Simulation summary

## monoclinic Ba-Pt-Bi compound BaPtBi in C2/m
r²SCAN+rVV10 results
electric field gradient Vzz at Pt: 29.5 ×10²¹ V/m²
asymmetry parameter η of the Pt EFG tensor: 0.69